DFT results

Crystal; Space group; Case; Method; Remark; Result
ordered AlP0.6Sb0.4; #44; neutral Sb self-interstitial, 50-atom cell; r²SCAN; -; largest shift of a host atom 1.059 Å
ordered LiAl0.5Ga0.5TeSe; #1; -; optB88-vdW; doubtful: it includes the strain energy of another functional's geometry; energy of mixing from Li2AlGaTe4 and Li2AlGaSe4 in the Pc structure 12.14 meV/atom
Ba2IrPt3Ge4; #115; -; r²SCAN; -; density of states within about 0.4 eV of the Fermi level 0.543 states/eV per atom
tetragonal scheelite BiVO4; I41/a; Mn substituting for V, 1 in 4; PBEsol+SOC; -; "net spin moment of the cell 1.99 μB; largest spin moment on one atom 1.549 μB; largest orbital moment on one atom, in size 0.030 μB"
ordered ZnSe0.75Te0.25; #25; neutral vacancy on the Se sublattice (site 1 of 2), 32-atom cell, from the pure elements; HSE06+D3(BJ); doubtful: it includes the strain energy of another functional's geometry; defect formation energy 3.10 eV
(11-20)-oriented KMgSbCl6 surface; #149; 6.7 Å film; r²SCAN+D3(BJ); -; electron affinity 3.52 eV
Fr2CdSe2; Ibam; neutral Se vacancy, 30-atom cell; HSE06; -; "calculated widest gap near the Fermi level 1.600 eV; calculated gap between filled and empty levels 1.600 eV"
InSb2Te3Se; Pm; -; LDA; -; calculated band gap 0.00 eV
Pt5Zn2Al; Pbam; -; HISS; -; calculated band gap 0.00 eV
Nb2VFe; P4/mmm; -; PBEsol; -; "lattice constant a 4.328 Å; lattice constant c 3.067 Å; density 8.456 g/cm³; mean distance to the nearest neighbour 2.652 Å; mean distance from Nb to its 8 nearest neighbours 2.652 Å; mean distance from V to its 8 nearest neighbours 2.652 Å"
Pd8InGa2; Immm; (001) surface, 6.1 Å film; PBEsol; -; density of states within about 0.2 eV of the Fermi level 0.670 states/eV per atom
(100)-oriented Zr2AuGe2 surface; #127; 10.2 Å film; rev-vdW-DF2; -; work function 3.82 eV